| formula | symmetry | case | lab value | functional | remark | refractive index | birefringence |
|---|---|---|---|---|---|---|---|
| rhombohedral BiSbTeSe2 | R3m | - | - | BLYP | it relaxed far from the starting structure; of the electrons alone, at long wavelengths | 3.33 | 2.31 |
| chalcopyrite ZnSnP2 | I-42d | on the r2SCAN+rVV10 structure | - | r2SCAN meta-GGA | of the electrons alone, at long wavelengths | 3.24 | 0.00129 |
| tetragonal Gd2CuO4 (gadolinium copper oxide) | I4/mmm | r2SCAN-D4 optimized structure | - | PBEsol+U | on the structure from r²SCAN+D4, of the electrons alone, at long wavelengths | 2.63 | 0.645 |
| kyawthuite (bismuth antimonate) | - | based on the r²SCAN-rVV10 crystal structure | - | r2SCAN meta-GGA | of the electrons alone, at long wavelengths | 2.24 | 0.103 |
| rock-salt KBr | Fm-3m | on the r2SCAN+rVV10 structure | refractive index 1.529 (at 8700 nm) | r²SCAN+rVV10 with independent particles and HSE06's gap, at long wavelengths | - | 1.61 | 0.000 |
| BiTeI | P3m1 | - | - | HSE06+D3 | of the electrons alone, at long wavelengths | 3.44 | 0.618 |
| CsCl-type CsBr | Pm-3m | - | refractive index 1.7 (rounded value) | PBE+D3 | of the electrons alone, at long wavelengths | 1.75 | 0.000 |
| mullite-type BiMn2O5 | - | - | - | revPBE | of the electrons alone, at long wavelengths | 3.03 | 0.223 |